Calculations on the Ba_Si defect in 4H-carborundum (4H structure, k site of the Si sublattice, defect charge -2) with PBEsol (partly with r2SCAN force constants) + T-matrix (remark: not checked against measurements; the defect's scattering is probably a little low; a charged defect's resonance can depend on the cell's size; from a small supercell, whose images affect the defect strongly) yield a lowest resonance frequency of phonon scattering from scattering phase shifts, sharp and broad resonances alike of 2.8 THz.